{"formula": "m-ZrO2", "case": "Cu-on-Zr substitution, charge -2, spin 1/2, about C1 symmetry, nucleus: Zr with 7 O at 1.99 to 2.29 Å, 3.75 Å from the atom with the most spin", "xc": "r2SCAN on HSE06 geometries", "remark": "not checked against measurements", "quadrupole interaction constant eQV_zz/h for zirconium-91 [MHz]": -30.7}